DFT results

Compound & System & Method & Strain normal to the (001) plane [%] \\
\hline
beta-Sn-type indium antimonide & under biaxial strain of +1% in the (001) plane & DFT-r2SCAN & -0.818 \\